Simulation summary

formula	case	functional	remark	O K-edge σ_abs at peak 1 of 3 [Mb]	O K-edge XAS peak cross-section (peak 2 of 3) [Mb]	peak absorption cross section σ_peak at the oxygen K edge (3rd peak out of 3) [Mb]
InGaZnO4 (amorphous, quench rate = 270 K/ps)	O atom (neighbours In at 2.09 Å (which has 3 O), In at 2.20 Å (5 O), In at 2.30 Å (6 O); 3.23 Å from the defect) at an O vacancy (charge 0; the missing O was bonded to 3 In and 1 Ga; nearest metals In at 1.5 Å, In at 2.1 Å, In at 2.4 Å, Ga at 2.8 Å and In at 3.7 Å), 1 eV broadening applied, energy calibrant: measured ZnO peak	r2SCAN with a full core hole	not checked against measurements; a learned potential made the glass	0.83	0.70	0.46